Simulation summary

## MnCoAs2 (Pnnm)
DFT (r2SCAN) results
average Bader volume of Mn: 10.7 Å^3
average Bader volume of Co: 11.6 Å^3
average Bader volume of As: 19.9 Å^3

## K2Mg3H8 (C2/m)
DFT (r2SCAN) results
average Bader volume of K: 22.7 Å^3
average Bader volume of Mg: 6.0 Å^3
average Bader volume of H: 15.5 Å^3

## orthorhombic Al4CuSc (Cmcm, No. 63)
DFT (r2SCAN) results
average Bader volume of Sc: 12.3 Å^3
average Bader volume of Cu: 26.8 Å^3
average Bader volume of Al: 14.9 Å^3

## trigonal CeMo2O8 (P-3m1, No. 164)
r2SCAN+rVV10 results
average Bader volume of Ce: 16.2 Å^3
average Bader volume of Mo: 10.8 Å^3
average Bader volume of O: 15.9 Å^3

## orthorhombic ordered ZnGa1.5Al0.5 (Cmmm, No. 65)
DFT (r2SCAN) results
average Bader volume of Zn: 17.1 Å^3
average Bader volume of Ga: 17.7 Å^3
average Bader volume of Al: 14.0 Å^3

## monoclinic Ga2InS6Sn (C2/c, No. 15)
DFT (r2SCAN) results
average Bader volume of In: 15.5 Å^3
average Bader volume of Ga: 12.8 Å^3
average Bader volume of Sn: 17.9 Å^3
average Bader volume of S: 27.4 Å^3

## tetragonal GaMnRh2 (P4/mmm, No. 123)
DFT (r2SCAN) results
average Bader volume of Rh: 16.8 Å^3
average Bader volume of Mn: 10.0 Å^3
average Bader volume of Ga: 11.3 Å^3

## cubic AgGdInY (F-43m, No. 216)
DFT (r2SCAN) results
average Bader volume of Gd: 20.6 Å^3
average Bader volume of Y: 18.0 Å^3
average Bader volume of Ag: 29.3 Å^3
average Bader volume of In: 35.2 Å^3

## Ti3VMo (P21/m)
DFT (r2SCAN) results
average Bader volume of Ti: 12.7 Å^3
average Bader volume of V: 18.4 Å^3
average Bader volume of Mo: 24.6 Å^3

## monoclinic As2BiS3Sc6 (C2/m, No. 12)
DFT (r2SCAN) results
average Bader volume of Sc: 11.2 Å^3
average Bader volume of Bi: 34.9 Å^3
average Bader volume of As: 29.8 Å^3
average Bader volume of S: 26.6 Å^3

## tetragonal CaF8Ra3 (I4/mmm, No. 139)
DFT (r2SCAN) results
average Bader volume of Ra: 27.8 Å^3
average Bader volume of Ca: 12.5 Å^3
average Bader volume of F: 16.3 Å^3

## rhombohedral Cs4ScSe8Y3 (R-3m, No. 166)
r2SCAN+rVV10 results
average Bader volume of Cs: 36.2 Å^3
average Bader volume of Y: 15.3 Å^3
average Bader volume of Sc: 11.4 Å^3
average Bader volume of Se: 37.1 Å^3